With r2SCAN+rVV10, we obtain for K₈Ag₈Mg₈HfSn₇O₃₂ (No. 1) a shear modulus of 41 GPa and an E of 110 GPa.

Calculations on TcIr3 (Pm-3m) with DFT (r2SCAN) yield a shear modulus of 239 GPa and an E of 589 GPa.

With r2SCAN+rVV10, we obtain for corundum-type V2O3 (R-3c) a shear modulus of 92 GPa and an E of 242 GPa. In experiments on it, the shear modulus is 81.2 GPa (α-Al2O3 type (trigonal), single crystal, 298 K, Hill average, ultrasonic pulse).

Calculations on ThCo (P63/mmc) with r2SCAN+rVV10 yield a shear modulus of 22 GPa and an E of 62 GPa.

With r2SCAN+rVV10, we obtain for LiSr₄B₃N₆ (No. 229) a shear modulus of 44 GPa and an E of 112 GPa.

With DFT (r2SCAN), we obtain for Al₁₅CrN₁₆ (No. 156) a shear modulus of 108 GPa and an E of 276 GPa.

Calculations on Hf₅TaPd₈ (No. 123) with DFT (r2SCAN) yield a shear modulus of 51 GPa and an E of 139 GPa.

With DFT (r2SCAN), we obtain for Ti₃SnC₂ MAX phase (No. 194) a shear modulus of 123 GPa and an E of 297 GPa. In experiments on Ti3SnC2 (P63/mmc), the Young's modulus is 245 GPa (312 MAX phase, 298 K, mean over grain orientations, nanoindentation).

Calculations on LaTiS₃ (No. 62) with DFT (r2SCAN) yield a shear modulus of 47 GPa and an E of 118 GPa.

Calculations on TaNbSb (P4/nmm) with DFT (r2SCAN) yield a shear modulus of 32 GPa and an E of 79 GPa.

With DFT (r2SCAN), we obtain for NaPbNi₂Te₂ (No. 194) a shear modulus of 25 GPa and an E of 64 GPa.

Calculations on Ti3CrC4 (P63/mmc) with DFT (r2SCAN) yield a shear modulus of 197 GPa and an E of 474 GPa.

Calculations on AgCuMgSiTe₃Se (No. 1) with r2SCAN+rVV10 yield a shear modulus of 18 GPa and an E of 48 GPa.

With DFT (r2SCAN), we obtain for PdPt₄Ag₅F₂ (No. 164) a shear modulus of 39 GPa and an E of 107 GPa.

Calculations on In₂SiO₅ (No. 58) with DFT (r2SCAN) yield a shear modulus of 47 GPa and an E of 125 GPa.

Calculations on V₂SiTe₄ (No. 2) with r2SCAN+rVV10 yield a shear modulus of 25 GPa and an E of 60 GPa.